First-principles data

We ran r2SCAN meta-GGA on an antimony atom occupying a tantalum lattice site in L12 TaRh₃ [Pm3̄m, #221] (1 in 8) and found that its lattice parameter along the a axis is 3.871 Å, its average of the 12 shortest interatomic distances from the doping site is 2.774 Å and its per-atom volume change ΔV/V0 is 0.589 %.
We ran r2SCAN meta-GGA on the (110) facet of Pd₅Zn₄Al [P4/mmm, #123] (6.6 Å film) and found that its mean nearest-neighbour (NN) spacing is 2.575 Å, its slab thickness between the outermost nuclei is 4.481 Å and its closest atom–atom distance is 2.518 Å.